SiGe (F-43m) with C on 3.12% of the Si sites (7.3×10²⁰ cm⁻³), ordered alloy, periodic array of neutral dopants, at the undoped r2SCAN lattice, no spin-orbit coupling by TASK on r²SCAN geometries (remark: not checked against measurements) → dopant scattering potential for electrons (rms matrix element times cell volume, between states 0.57 Å⁻¹ apart and 0.04 eV from the band edge) 3 eV Å³
reduced-density amorphous InGaZnO4 (ρ = 5.24 g cm⁻³), O atom (bonded to 1 Ga and 2 Zn; 3.55 Å from the defect) at interstitial H (charge +1; as a hydroxyl; nearest metals Ga at 2.3 Å, Zn at 2.6 Å, In at 2.6 Å, Zn at 3.1 Å and Zn at 3.4 Å) by r2SCAN (remark: such values missed their lab check; a learned potential made the glass) → quadrupole coupling C_Q of ¹⁷O 5.02 MHz, field-gradient asymmetry η 0.51
net ALD reaction WF6(g) + 3/2 SiH2Cl2(g) → W(s) + 3 HCl(g) + 3/2 SiF4(g) by ωB97M(2) with measured sublimation enthalpies (remark: the same calculation in ωB97M-V missed its lab check) → reaction enthalpy at 298 K -3.45 eV
m-HfO2, Nb_Hf defect, overall spin moment 0 μB when the defect charge is +1, 1 μB when it is 0 by HISS (remark: such values missed their lab check) → relaxation energy (charge +1, from the geometry of charge 0) 1.00 eV, Huang Rhys factor (charge +1, from the geometry of charge 0) 16, effective phonon energy (charge +1, along the +1/0 configuration coordinate) 59 meV, relaxation energy (charge 0, from the geometry of charge +1) 1.02 eV, Huang Rhys factor (charge 0, from the geometry of charge +1) 16, effective phonon energy (charge 0, along the +1/0 configuration coordinate) 57 meV
clean (0001) facet of Ru, reaction C6H17N2Si* + NH3 → SiMe2(NMe2)2 + NH2* at a full inhibitor layer of bis(dimethylamino)dimethylsilane (bound by SiMe2(NMe2)2 → SiC6H17N2* + ½ H2; 1.9 per nm²), supercell area of 1.57 nm² by rev-vdW-DF2//r²SCAN+rVV10 (remark: r2SCAN+rVV10 missed its lab check on layers' densities and losses; the reference surface relaxed to a lower form) → activation barrier (from the adsorbed state) 1.14 eV, transition-state energy (relative to the separated reactants) 0.70 eV, reaction energy (from the separated reactants to the adsorbed products) -0.29 eV, reaction energy (from the separated reactants to the separated products) 0.56 eV, desorption energy of the gaseous product 0.85 eV
amorphous In-Ga-Zn oxide (In:Ga:Zn = 10:1:1), O atom (bonded to 2 In and 1 Ga; to 3 In and 1 Ga without the defect; 3.74 Å from the defect) at interstitial H (charge -1; as H on metal; nearest metals In at 1.8 Å, In at 2.7 Å, In at 2.7 Å, In at 3.1 Å and In at 3.1 Å) by LAK on r²SCAN geometries (remark: such values missed their lab check; a learned potential made the glass; usually not the lowest form at this charge) → quadrupole coupling C_Q of ¹⁷O 4.10 MHz
amorphous SiO2 with 4.1 OH/nm², H2O adsorbed on a full inhibitor layer of HCOOH (bound by HCOOH + OH* → CHO2* + H2O; 4.1 per nm²), supercell area of 1.45 nm² by r²SCAN+rVV10 (remark: this method missed its lab check on layers' densities and losses; one patch of a glass that a learned potential made; the reference surface relaxed to a lower form; the slab has a lower form) → molecular adsorption energy (negative if bound) -0.55 eV
amorphous In-Ga-Zn oxide (In:Ga:Zn = 5:1:3), O atom (neighbours Ga at 1.89 Å (which has 5 O), Zn at 2.06 Å (5 O), In at 2.10 Å (6 O), In at 2.12 Å (5 O)), defect-free, quenched sample 3, 1 eV broadening, energy scale calibrated to ZnO's measured peak by LAK with a full core hole on r²SCAN geometries (remark: such values missed their lab check; a learned potential made the glass) → onset of the O K-edge absorption (where the cross-section reaches 0.25 Mb) 532.31 eV, centroid of the O K-edge absorption (over 528 to 548 eV) 539.03 eV, peak energy of the O K-edge absorption (1st of 3 peaks) 534.7 eV, peak energy of the O K-edge absorption (2nd of 3 peaks) 541.0 eV, peak energy of the O K-edge absorption (3rd of 3 peaks) 543.3 eV
a-In–Ga–Zn–O with cation ratio In:Ga:Zn = 1:1:2, O atom (bonded to 1 Ga and 2 Zn; 3.35 Å from the defect) at an O vacancy holding one H (charge -1; as H on metal; the missing O was bonded to 1 In, 1 Ga and 2 Zn; nearest metals Zn at 1.9 Å, Zn at 1.9 Å, In at 2.5 Å, Ga at 2.9 Å and In at 3.4 Å) by HSE06 on r²SCAN geometries (remark: such values missed their lab check; a learned potential made the glass; it may ionize in a larger cell; metals trap two of the electrons, and in HSE06 such forms are almost never as stable as charge +1; includes a lasting rearrangement of the glass) → quadrupole coupling C_Q of ¹⁷O -3.28 MHz
reaction NH2OH + SiH2(SiH3)2 → SiH2(ONH2)(SiH3) + SiH4 in aqueous solution, 1 M undissociated species in pure water, implicit solvent only by DLPNO-CCSD(T)/CBS//B3LYP-D4 plus ωB97M-V/SMD solvation (remark: checked against only a few measurements) → Gibbs energy of reaction at 25 °C -59.5 kJ/mol
adsorbed MoF5 on Mo(110) with preadsorbed B at 23.2 atoms/nm², A = 1.12 nm² by RPBE//rev-vdW-DF2 (remark: the same calculation in rev-vdW-DF2 missed its lab check on clean surfaces; a ligand has nearly left the adsorbed molecule) → adsorption energy (negative if bound) -0.93 eV
cubic Y2O3 in Ia-3, Ta on Y's site, on the 24d site with 6 O neighbours at a mean 2.28 Å by DD-RSH-CAM (remark: spin-orbit coupling matters here, and is left out; less sure for a partly filled d or f shell; a charge may not be stable; the carriers may be the host's own; the host's gap may be too wide) → transition level above valence band (-1/-2) 6.84 eV, transition level below conduction band (-1/-2) 0.24 eV
gas-phase reaction AlCl2(NHtBu) → AlCl2(NH2) + Me2C=CH2 by r²SCAN-D4//PBE0-D3(BJ) (remark: not checked against measurements) → reaction enthalpy at 298 K 57.7 kJ/mol
amorphous In-Zn oxide (In:Zn = 1:1), Zn atom (bonded to 4 O; 3.50 Å from the defect) at an O vacancy holding two H (charge 0; as two H on metals; the missing O was bonded to 2 In and 1 Zn; nearest metals Zn at 1.9 Å, In at 2.0 Å, In at 2.1 Å, In at 3.1 Å and In at 3.4 Å) by LAK on r²SCAN geometries (remark: such values missed their lab check; a learned potential made the glass; includes a lasting rearrangement of the glass) → quadrupole coupling C_Q of ⁶⁷Zn -26.9 MHz
an isolated pair of neutral Co and Nb atoms, lowest electronic state found, relative to the separate atoms by scalar-relativistic MP2 (remark: not checked against measurements; far from CCSD(T), as second order isn't enough) → interaction energy (1.4 Å apart) 3.089 eV
RuCp2 adsorbed on bare monoclinic WO3(001), non-dissociative adsorption, θ = 0.92 nm⁻² by r²SCAN+rVV10 (remark: not checked against measurements; the gap nearly closes, so it's sensitive to the cell and method) → adsorption energy (negative if bound) -0.88 eV
AlH adsorbed on Al/Rh-terminated RhAl(110) by rev-vdW-DF2 → shortest bond from adsorbate Al to surface Rh 2.45 Å, shortest bond from adsorbate Al to surface Al 2.90 Å, Al-H bond length within the adsorbate 1.59 Å
Si-I, Mn_i defect, charge 0, spin 3/2, about C3v symmetry, nucleus: Si with 4 Si at 2.36 to 2.42 Å and 1 Mn at 2.70 Å, 2.7 Å from the atom with the most spin, mean of 3 alike by PBEsol on HSE06 geometries → net spin on the atom (in its Voronoi cell) 0.018 electrons
clean TiN(100), reaction Mo(PhEt)2 → C16H19Mo* + H* (by C-H scission, on the surface's metal atoms; Mo(PhEt)2 = bis(ethylbenzene)molybdenum) at a full inhibitor layer of pyridine (bound by pyridine → C5H4N* + ½ H2; 4.5 per nm²), cell footprint 1.78 nm², gas pressure set to 10 Pa by transition-state theory on rev-vdW-DF2//r²SCAN+rVV10 (remark: not checked against measurements; a structure isn't fully relaxed; its electronic state is in doubt; other bonds change too; the inhibitors move aside, over an unknown barrier; with estimated vibrations) → log10 of the net rate per site in s⁻¹, ignoring competing reactions (150 °C) -25.4, log10 of the net rate per site in s⁻¹, ignoring competing reactions (250 °C) -20.9, log10 of the net rate per site in s⁻¹, ignoring competing reactions (350 °C) -17.8
Si-Ge bond breaking by OH⁻(aq) in SiGe modeled as a SiH(SiH3)2-GeH3 cluster, microsolvated by 3 extra waters, 1 mol/L etchant, associative route by B3LYP-D4/C-PCM (remark: this method missed its lab check; ωB97M-V's barriers for Ge and SiGe are far above those from measured etch rates) → Gibbs energy rise at 25 °C (between the two points that set ωB97M-V's barrier) 79.9 kJ/mol
amorphous Si3N4 with 4.3 NH2 and 4.3 NH per nm², reaction Ru(tmm)(CO)3 → Ru(tmm)(CO)2* + CO (Ru(tmm)(CO)3 = tricarbonyl(trimethylenemethane)ruthenium) at a full inhibitor layer of 2,2,6,6-tetramethyl-3,5-heptanedione (enol) (bound by Hthd + NH2* → C11H19O2* + NH3; 1.7 per nm²), 1.16 nm² cell, gas at 10 Pa by transition-state theory on rev-vdW-DF2//r²SCAN+rVV10 (remark: not checked against measurements; from a constrained structure, not a true saddle; its edge-sharing tetrahedra may be unusually reactive; one patch of a glass that a learned potential made; the slab has a lower form; with estimated vibrations) → log10 of the rate constant of the reaction from the adsorbed state in s⁻¹ (250 °C) -37.4
RhF5(ads) → RhF4(ads) + F(ads) on Si-terminated RhSi(011) (MnP type, axes b < a < c) by RPBE//rev-vdW-DF2 (remark: this method puts whole depositions too far uphill) → reaction energy (each species adsorbed separately) -2.24 eV
uncovered (0001) face of cobalt, O atom (bonded to H and C) of intact adsorbed HCOOH, at a coverage of 1.19/nm² by r²SCAN+rVV10 → bond length O-H 1.00 Å, bond length O-C 1.30 Å, height above the adsorbate-free surface's top heavy atom 3.0 Å
wurtzite GaN with Lu on 33.3% of the cation sites, (0001) film at -3% biaxial strain, one quasi-random Ga32Lu16N48 cell by r²SCAN+rVV10 (remark: this method missed its lab check) → optical permittivity perpendicular to c 5.77, optical permittivity along c 5.93